Simulation summary

We ran LAK on r2SCAN geometries on an O atom (bonded to 4 In; 3.42 Å from the defect) at an O vacancy with one H 3.8 Å away (charge -1; as H on metal; the missing O was bonded to 3 In; the metals nearest to the vacant site are In at 1.8 Å, In at 1.9 Å, In at 2.2 Å, In at 3.5 Å and In at 3.5 Å) in glassy In₂O₃ (remark: such values missed their lab check; a learned potential made the glass; it may ionize in a larger cell; metals trap two of the electrons, and in HSE06 such forms are almost never as stable as charge +1) and found that its ¹⁷O quadrupole coupling constant (C_Q) is 1.38 MHz.

We ran HSE06 on r2SCAN geometries on an O atom (bonded to 2 Ga and 1 Zn at 1.81 to 2.06 Å) in amorphous GaZnO_x (Ga/Zn = 1/1) (defect-free, melt-quenched sample 3) (remark: such values missed their lab check; a learned potential made the glass) and found that its ¹⁷O quadrupole coupling constant (C_Q) is 4.86 MHz.

When an O atom (bonded to 2 Ga and 1 Zn at 1.83 to 1.96 Å) in amorphous GaZnO_x (Ga/Zn = 2/1) (defect-free, melt-quenched sample 7) is calculated with DFT-r2SCAN (remark: such values missed their lab check; a learned potential made the glass), the ¹⁷O quadrupole coupling constant (C_Q) is 5.90 MHz and the electric-field-gradient (EFG) asymmetry η is 0.70.

When an O atom (neighbours In at 2.04 Å (which has 5 O), In at 2.05 Å (5 O), In at 2.22 Å (5 O); 2.55 Å from the defect) at an O vacancy holding one H (charge -1; as H on metal; the missing O was bonded to 3 In and 1 Ga; nearest metals In at 1.6 Å, Ga at 1.7 Å, In at 2.4 Å, In at 2.4 Å and Ga at 3.6 Å) in amorphous InGaO_x (In/Ga = 1/1) is calculated with DFT-r2SCAN (remark: such values missed their lab check; a learned potential made the glass; metals trap two of the electrons, and in HSE06 such forms are almost never as stable as charge +1; the sign means little, as η is near 1), the ¹⁷O quadrupole coupling constant (C_Q) is 3.34 MHz and the electric-field-gradient (EFG) asymmetry η is 0.96.

We ran DFT-r2SCAN on an O atom (bonded to 1 In and 3 Zn at 1.90 to 2.32 Å) in amorphous In-Ga-Zn-O (In:Ga:Zn = 5:1:6) (defect-free, melt-quenched sample 5) (remark: such values missed their lab check; a learned potential made the glass) and found that its ¹⁷O quadrupole coupling constant (C_Q) is -2.05 MHz and its electric-field-gradient (EFG) asymmetry η is 0.64.

We ran HSE06 on r2SCAN geometries on an O atom (bonded to 2 Ga and 2 Zn at 1.90 to 2.26 Å) in amorphous In-Ga-Zn-O (In:Ga:Zn = 1:3:6) (defect-free, melt-quenched sample 5) (remark: such values missed their lab check; a learned potential made the glass) and found that its ¹⁷O quadrupole coupling constant (C_Q) is 2.71 MHz.

We ran DFT-r2SCAN on an O atom (bonded to 2 In, 1 Ga and 1 Zn; 3.44 Å from the defect) at interstitial H (charge -1; as H on metal; nearest metals In at 1.8 Å, Zn at 2.0 Å, In at 2.6 Å, Ga at 3.0 Å and Ga at 3.2 Å) in amorphous In-Ga-Zn oxide (In:Ga:Zn = 4:1:1) (remark: such values missed their lab check; a learned potential made the glass; usually not the lowest form at this charge) and found that its ¹⁷O quadrupole coupling constant (C_Q) is 3.66 MHz and its electric-field-gradient (EFG) asymmetry η is 0.38.

We ran DFT-r2SCAN on an O atom (bonded to 1 In and 2 Ga at 1.85 to 2.00 Å) in amorphous In-Ga-Zn-O (In:Ga:Zn = 1:4:1) (defect-free, melt-quenched sample 3) (remark: such values missed their lab check; a learned potential made the glass) and found that its ¹⁷O quadrupole coupling constant (C_Q) is 5.69 MHz and its electric-field-gradient (EFG) asymmetry η is 0.11.

When an O atom (bonded to 2 In and 1 Ga; to 3 In and 1 Ga without the defect; 3.14 Å from the defect) at an O vacancy holding one H (charge -1; as H on metal; the missing O was bonded to 4 In; nearest metals In at 1.9 Å, In at 2.1 Å, In at 2.4 Å, In at 2.9 Å and Ga at 3.5 Å) in amorphous In-Ga-Zn-O (In:Ga:Zn = 3:2:1) is calculated with DFT-r2SCAN (remark: such values missed their lab check; a learned potential made the glass; it may ionize in a larger cell; metals trap two of the electrons, and in HSE06 such forms are almost never as stable as charge +1), the ¹⁷O quadrupole coupling constant (C_Q) is 4.64 MHz and the electric-field-gradient (EFG) asymmetry η is 0.52.

When an O atom (bonded to 4 Zn; 3.18 Å from the defect) at interstitial H (charge -1; as H on metal; nearest metals Zn at 1.8 Å, Zn at 1.8 Å, Zn at 2.6 Å, Zn at 2.8 Å and Zn at 2.8 Å) in amorphous GaZnO_x (Ga/Zn = 1/5) is calculated with LAK on r2SCAN geometries (remark: such values missed their lab check; a learned potential made the glass; usually not the lowest form at this charge), the ¹⁷O quadrupole coupling constant (C_Q) is 2.14 MHz.

We ran HSE06 on r2SCAN geometries on an O atom (bonded to 3 In and 1 Zn; to 4 In without the defect; 3.26 Å from the defect) at interstitial H (charge -1; as H on metal; nearest metals Zn at 1.6 Å, Zn at 1.9 Å, In at 2.2 Å, Zn at 3.0 Å and In at 3.4 Å) in amorphous In-Zn oxide (In:Zn = 1:2) (remark: such values missed their lab check; a learned potential made the glass; usually not the lowest form at this charge) and found that its ¹⁷O quadrupole coupling constant (C_Q) is 2.40 MHz.

When an O atom (of a hydroxyl; neighbours Ga at 1.89 Å (which has 4 O), Ga at 2.11 Å (5 O); H at 0.971 Å; 0.97 Å from the defect) at interstitial H (charge +1; as a hydroxyl; nearest metals Ga at 2.4 Å, Ga at 2.5 Å, Ga at 3.2 Å, Ga at 3.2 Å and In at 3.5 Å) in amorphous In-Ga-Zn-O (In:Ga:Zn = 2:3:1) is calculated with DFT-r2SCAN (remark: such values missed their lab check; a learned potential made the glass; includes a lasting rearrangement of the glass), the ¹⁷O quadrupole coupling constant (C_Q) is -5.89 MHz and the electric-field-gradient (EFG) asymmetry η is 0.63.

When an O atom (bonded to 3 Ga; 2.73 Å from the defect) at an O vacancy (charge 0; the missing O was bonded to 2 Ga and 1 Zn; nearest metals Ga at 1.6 Å, Ga at 1.7 Å, Zn at 2.6 Å, Ga at 3.0 Å and Ga at 3.3 Å) in amorphous GaZnO_x (Ga/Zn = 5/1) is calculated with DFT-r2SCAN (remark: such values missed their lab check; a learned potential made the glass), the ¹⁷O quadrupole coupling constant (C_Q) is 6.06 MHz and the electric-field-gradient (EFG) asymmetry η is 0.32.

We ran DFT-r2SCAN on an O atom (bonded to 2 In and 1 Ga; 3.08 Å from the defect) at interstitial H (charge -1; as a hydroxyl; nearest metals Ga at 2.4 Å, In at 2.6 Å, Ga at 2.8 Å, In at 3.0 Å and In at 3.1 Å) in amorphous In-Ga oxide (In:Ga = 2:1) (remark: such values missed their lab check; a learned potential made the glass; metals trap two of the electrons, and in HSE06 such forms are almost never as stable as charge +1) and found that its ¹⁷O quadrupole coupling constant (C_Q) is 5.66 MHz and its electric-field-gradient (EFG) asymmetry η is 0.82.

We ran DFT-r2SCAN on an O atom (bonded to 1 In, 2 Ga and 1 Zn; 3.51 Å from the defect) at an O vacancy (charge 0; the missing O was bonded to 1 In and 2 Zn; nearest metals Zn at 1.6 Å, In at 1.6 Å, Zn at 1.9 Å, Ga at 3.4 Å and Ga at 3.6 Å) in amorphous In-Ga-Zn-O (In:Ga:Zn = 1:2:1) (remark: such values missed their lab check; a learned potential made the glass) and found that its ¹⁷O quadrupole coupling constant (C_Q) is -3.08 MHz and its electric-field-gradient (EFG) asymmetry η is 0.41.

When an O atom (of a hydroxyl; neighbours Ga at 1.97 Å (which has 5 O), Ga at 2.09 Å (5 O), Ga at 2.25 Å (5 O); H at 0.964 Å; 0.96 Å from the defect) at interstitial H (charge -1; as a hydroxyl; nearest metals Ga at 2.6 Å, Ga at 2.6 Å, Ga at 2.8 Å, Ga at 2.8 Å and In at 3.0 Å) in amorphous In-Ga oxide (In:Ga = 1:5) is calculated with LAK on r2SCAN geometries (remark: such values missed their lab check; a learned potential made the glass; the structure isn't a minimum in HSE06; metals trap two of the electrons, and in HSE06 such forms are almost never as stable as charge +1; includes a lasting rearrangement of the glass), the ¹⁷O quadrupole coupling constant (C_Q) is -7.17 MHz and the electric-field-gradient (EFG) asymmetry η is 0.46.